Calculated properties

- zinc-blende InP in F-43m, -1.5% biaxial strain in the (001) plane: Vashishta (force field) lowest zone-center optical phonon frequency (negative if imaginary) 329.5 cm⁻¹
- cubic perovskite CsCaBr3: MACE-MPA-0 (machine-learned potential) lowest zone-center optical phonon frequency (negative if imaginary) 31.48 cm⁻¹